Calculated properties

α-cristobalite SiO2(101) with 4.9 single silanols per nm², band of the O-H stretch of weakly hydrogen-bonded OH bonded to Si (one mode per cell) at the reacting site before the step O-HfCl3* + NH3 → O-HfCl2(NH2)* + HCl (earlier: HfCl4 binds at O-H and loses Cl as HCl), 1.6 nm² cell
functional: PBEsol
remark: such values missed their lab check in r2SCAN+rVV10
harm. freq.: 3611 1/cm